Computed values

NiSc gate electrode on amorphous alumina by r2SCAN (remark: a learned potential made the glass) -> work function of the parted electrode 3.005 eV, unrelaxed work of separation 3.143 J/m²
crystalline vanadium nitride gate electrode on amorphous zirconia, interfacial oxygen 2 nm⁻² by r2SCAN (remark: a learned potential made the glass) -> work function of the parted electrode 4.868 eV, unrelaxed work of separation 3.387 J/m²
AlFe on amorphous Al2O3 by r2SCAN (remark: a learned potential made the glass) -> work function of the parted electrode 4.071 eV, unrelaxed work of separation 1.573 J/m²
largely disordered HfSr gate electrode on amorphous zirconia by r2SCAN (remark: a learned potential made the glass) -> work function of the parted electrode 2.771 eV, unrelaxed work of separation 4.012 J/m²
crystalline Al3Re on amorphous HfO2 with 2 O/nm² between them by r2SCAN (remark: a learned potential made the glass) -> work function of the parted electrode 4.221 eV, unrelaxed work of separation 2.787 J/m²
crystalline IrW gate electrode on amorphous hafnium oxide, interfacial oxygen 4.5 nm⁻² by r2SCAN (remark: a learned potential made the glass) -> work function of the parted electrode 5.881 eV, unrelaxed work of separation 2.976 J/m²
MoPt on amorphous ZrO2 by r2SCAN (remark: a learned potential made the glass) -> work function of the parted electrode 4.387 eV, unrelaxed work of separation 2.645 J/m²
Co3Ga gate electrode on amorphous hafnium silicate by r2SCAN (remark: a learned potential made the glass) -> work function of the parted electrode 4.414 eV, unrelaxed work of separation 0.570 J/m²
crystalline W3HfN4 gate electrode on amorphous alumina by r2SCAN (remark: a learned potential made the glass) -> work function of the parted electrode 4.548 eV, unrelaxed work of separation 1.436 J/m²
crystalline MoTaC2 gate electrode on amorphous alumina, interfacial oxygen 4.5 nm⁻² by r2SCAN (remark: a learned potential made the glass) -> work function of the parted electrode 5.142 eV
Ir3Co gate electrode on amorphous zirconia by r2SCAN (remark: a learned potential made the glass) -> work function of the parted electrode 5.041 eV, unrelaxed work of separation 2.047 J/m²
CaSc gate electrode on amorphous hafnium oxide by r2SCAN (remark: a learned potential made the glass) -> work function of the parted electrode 2.906 eV, unrelaxed work of separation 3.651 J/m²
crystalline ZrAlC2 on amorphous HfSiO4 by r2SCAN (remark: a learned potential made the glass) -> work function of the parted electrode 3.910 eV, unrelaxed work of separation 2.303 J/m²
La3Tc gate electrode on amorphous alumina by r2SCAN (remark: a learned potential made the glass) -> work function of the parted electrode 2.656 eV
largely disordered BePt gate electrode on amorphous zirconia, interfacial oxygen 2 nm⁻² by r2SCAN (remark: a learned potential made the glass) -> work function of the parted electrode 5.262 eV, unrelaxed work of separation 4.194 J/m²
crystalline TaZr gate electrode on amorphous hafnium oxide, interfacial oxygen 4.5 nm⁻² by r2SCAN (remark: a learned potential made the glass) -> work function of the parted electrode 4.325 eV, unrelaxed work of separation 3.581 J/m²
crystalline TaVC2 gate electrode on amorphous zirconia, interfacial oxygen 4.5 nm⁻² by r2SCAN (remark: a learned potential made the glass) -> work function of the parted electrode 5.265 eV
crystalline Zr3Cd gate electrode on amorphous alumina by r2SCAN (remark: a learned potential made the glass) -> work function of the parted electrode 3.846 eV, unrelaxed work of separation 2.993 J/m²
Al3Ir gate electrode on amorphous hafnium silicate by r2SCAN (remark: a learned potential made the glass) -> work function of the parted electrode 4.070 eV, unrelaxed work of separation 1.206 J/m²
Cd3Si gate electrode on amorphous hafnium oxide by r2SCAN (remark: a learned potential made the glass) -> work function of the parted electrode 4.135 eV, unrelaxed work of separation 0.891 J/m²
crystalline iridium gate electrode on amorphous hafnium oxide, interfacial oxygen 4.5 nm⁻² by r2SCAN (remark: a learned potential made the glass) -> work function of the parted electrode 6.277 eV, unrelaxed work of separation 1.765 J/m²
aluminum antimonide gate electrode on amorphous zirconia by r2SCAN (remark: a learned potential made the glass) -> work function of the parted electrode 4.225 eV, unrelaxed work of separation 1.527 J/m²
crystalline W3MoC4 on amorphous Al2O3 with 7 O/nm² between them by r2SCAN (remark: a learned potential made the glass) -> work function of the parted electrode 5.465 eV
Ni3Ga on amorphous Al2O3 by r2SCAN (remark: a learned potential made the glass) -> work function of the parted electrode 4.421 eV, unrelaxed work of separation 1.043 J/m²